Computed values

Compound & Space group & Theory & Remark & Result \\
\hline
BiSbTe4 & C2/m & DFT (PBEsol) & - & density of states within about 0.2 eV of the Fermi level 0.554 states/eV per atom \\
ScNbTe2 & P-3m1 & PET-OMAD-S (machine-learned potential) & without LO-TO splitting & highest zone-center phonon 231 cm-1 \\